{"compound": "PbSnS₂ (010)", "space_group": "C2/m", "system": "8.2 Å thick", "method": "HISS+SOC", "remark": "doubtful: it includes the strain energy of another functional's geometry", "E_surf [J/m²]": 0.06}
{"compound": "HgTeCl", "system": "neutral vacant Cl site (Va_Cl) in a sheet, calculated in a cell of 36 atoms", "method": "HSE06", "calculated maximum gap around the Fermi energy [eV]": 1.659, "calculated E_LUMO − E_HOMO [eV]": 0.000}